Q: What does DFT-LDA give for 4H-SiC (starting from P63mc structure 1)?
A: The energy per atom referenced to the R3m structure is -0.94 meV per atom.